DFT results

| Compound | Space group | System | Functional | Remark | Result |
|---|---|---|---|---|---|
| AlGa3O6 | R3, no. 146 | ε_biax = +3% in the (0001) plane, all other strains zero | GFN1-xTB (tight binding) | - | E_strained − E_unstrained 19.28 meV atom⁻¹; avg. in-plane stress (+ = tension) 9.331 GPa |
| Co5Cu | P-3m1, no. 164 | -0.8% (0001) biaxial strain | MEAM (force field) | - | E_strained − E_unstrained 1.611 meV atom⁻¹; avg. in-plane stress (+ = tension) -2.929 GPa |
| orthorhombic tridymite (O2Si) | C222_1, no. 20 | ε_biax = +2% in the (001) plane, all other strains zero | PBE | - | E_strained − E_unstrained 2.565 meV atom⁻¹; avg. in-plane stress (+ = tension) 1.279 GPa |
| S6SeSn2TaTeV | P3m1, no. 156 | +0.8% (0001) biaxial strain | r2SCAN | doubtful: it includes the strain energy of another functional's geometry | E_strained − E_unstrained 5.325 meV atom⁻¹ |
| N3NaSi2 | Cmc2_1, no. 36 | shear strain of +2.25% between the [100] and [001] directions | LDA | - | E_strained − E_unstrained 1.523 meV atom⁻¹; stress in shear 2.091 GPa |
| BiGe2S5Sb | R3m, no. 160 | +0.8% strain applied along the [0001] axis | rev-vdW-DF2 | - | E_strained − E_unstrained 0.113 meV atom⁻¹; σ_uniaxial (tensile > 0) 0.278 GPa |
| AgCs2I6Sb | P4/mmm, no. 123 | +3.6% (100) biaxial strain | WC | doubtful | E_strained − E_unstrained 12.14 meV atom⁻¹ |
| Si3Sn | P-4m2, no. 115 | +1.5% strain applied along the [110] axis | PBE | - | E_strained − E_unstrained 1.513 meV atom⁻¹; σ_uniaxial (tensile > 0) 1.380 GPa |
| As5In6P | P3m1, no. 156 | -2.4% (0001) biaxial strain | PBEsol | - | E_strained − E_unstrained 12.34 meV atom⁻¹; avg. in-plane stress (+ = tension) -3.058 GPa |
| hexagonal La2O3 | P-3m1, no. 164 | +1% strain applied along the [11-20] axis | PBEsol | - | E_strained − E_unstrained 0.434 meV atom⁻¹; σ_uniaxial (tensile > 0) 0.931 GPa |
| TiSn2S6 | P-3m1 | +1.2% biaxial strain in the (0001) plane | PBE+D3(BJ) | - | E_strained − E_unstrained 2.752 meV atom⁻¹; avg. in-plane stress (+ = tension) 1.797 GPa |
| Ti2ZrS3Se3 | P3m1 | +4.5% uniaxial strain along [1-100], other dimensions held | LDA | - | E_strained − E_unstrained 14.52 meV atom⁻¹; σ_uniaxial (tensile > 0) 5.123 GPa |
| ClNa | - | -3% strain applied along the [111] axis | PET-OMat-S (machine-learned potential) | - | E_strained − E_unstrained 2.073 meV atom⁻¹; σ_uniaxial (tensile > 0) -0.930 GPa |
| CoNi4Si10 | Immm, no. 71 | -2.4% (001) biaxial strain | PET-OMat-S (machine-learned potential) | - | E_strained − E_unstrained 10.49 meV atom⁻¹; avg. in-plane stress (+ = tension) -5.703 GPa |
| Fe2Ni3Pt3 | C2/m, no. 12 | +2% (001) biaxial strain | MACE-MPA-0 (machine-learned potential) | - | E_strained − E_unstrained 10.77 meV atom⁻¹; avg. in-plane stress (+ = tension) 6.296 GPa |
| HfO6Pb2Ti | I4/m, no. 87 | -0.8% (001) biaxial strain | PBE | - | E_strained − E_unstrained 1.477 meV atom⁻¹; avg. in-plane stress (+ = tension) -2.219 GPa |
| Sb4Se3Te3 | Pm, no. 6 | -2% strain applied along the [100] axis | LDA | - | E_strained − E_unstrained 1.185 meV atom⁻¹; σ_uniaxial (tensile > 0) -0.641 GPa |
| C7GeSi4 | P-6, no. 174 | shear strain of +0.75% between the [11-20] and [1-100] directions | GFN1-xTB (tight binding) | - | E_strained − E_unstrained 0.312 meV atom⁻¹; stress in shear 0.900 GPa |
| InGaPSb | R3m | -1.5% uniaxial strain along [11-20] | SevenNet-l3i5 (machine-learned potential) | - | E_strained − E_unstrained 0.945 meV atom⁻¹; σ_uniaxial (tensile > 0) -0.722 GPa |
| Ag2As2HgMgS6 | P1, no. 1 | -1.5% strain applied along the [100] axis | r2SCAN | - | E_strained − E_unstrained 0.897 meV atom⁻¹; σ_uniaxial (tensile > 0) -0.820 GPa |
| Hf2Ti2CrC5 | R-3m | +2% biaxial strain in the (0001) plane | PET-OMat-S (machine-learned potential) | - | E_strained − E_unstrained 12.69 meV atom⁻¹; avg. in-plane stress (+ = tension) 9.230 GPa |
| Al2BaSi2 | Pnma, no. 62 | -2.25% (001) biaxial strain | PET-OMAD-S (machine-learned potential) | - | E_strained − E_unstrained 7.871 meV atom⁻¹; avg. in-plane stress (+ = tension) -2.551 GPa |
| CdHgSTe | P3m1, no. 156 | -1% (0001) biaxial strain | r2SCAN+rVV10 | - | E_strained − E_unstrained 1.600 meV atom⁻¹; avg. in-plane stress (+ = tension) -0.783 GPa |
| AgCuIn2Pt4 | P4/mmm, no. 123 | -3% strain applied along the [110] axis | MACE-MPA-0 (machine-learned potential) | - | E_strained − E_unstrained 8.572 meV atom⁻¹; σ_uniaxial (tensile > 0) -5.902 GPa |
| corundum-type Ga2O3 | - | -2.4% strain applied along the [11-20] axis | PBEsol | - | E_strained − E_unstrained 5.228 meV atom⁻¹; σ_uniaxial (tensile > 0) -6.372 GPa |
| MoW3 | P2/m, no. 10 | shear strain of +3% between the [001] and [010] directions | PBEsol | - | E_strained − E_unstrained 6.729 meV atom⁻¹; stress in shear 4.402 GPa |
| InN | - | ε_biax = +1.5% in the (0001) plane, all other strains zero | MACE-MPA-0 (machine-learned potential) | - | E_strained − E_unstrained 6.024 meV atom⁻¹; avg. in-plane stress (+ = tension) 3.836 GPa |
| HfTiO4 | P21/c | +2.25% shear strain between [001] and [010] | SevenNet-l3i5+D3(BJ) (machine-learned potential) | - | E_strained − E_unstrained 3.248 meV atom⁻¹; stress in shear 4.016 GPa |
| Nb2WCrN4 | Amm2 | +2% biaxial strain in the (001) plane, other dimensions held | PBEsol | doubtful | E_strained − E_unstrained 19.48 meV atom⁻¹ |
| full-Heusler AlFe2V | - | +2% (110) biaxial strain | PBE | - | E_strained − E_unstrained 12.06 meV atom⁻¹; avg. in-plane stress (+ = tension) 8.052 GPa |
| N2OTiZr | Cm, no. 8 | +1.6% uniaxial deformation along [100], cell otherwise fixed | PBEsol | - | E_strained − E_unstrained 2.418 meV atom⁻¹; σ_uniaxial (tensile > 0) 4.780 GPa |
| As2CoMnV2 | R3m, no. 160 | -1.5% (11-20) biaxial strain | PET-OMat-S (machine-learned potential) | - | E_strained − E_unstrained 6.035 meV atom⁻¹; avg. in-plane stress (+ = tension) -4.744 GPa |